At the r2SCAN molecular dynamics level, the In knock-on in indium phosphide in F-43m, No. 216 (4 P nearest neighbours, 144-atom supercell at 0 K, initial velocity ~3° from [-1-1-1] and 68° from the vector to one of those neighbours, aimed to miss the P atom 4.4 Å ahead by 2.2 Å) (remark: not checked against measurements; may be off, as a trajectory didn't conserve energy well) shows a displacement threshold Td for residual damage of any type of 10.4 eV and a threshold displacement energy for Frenkel pair formation (not necessarily involving the struck atom) of 10.4 eV.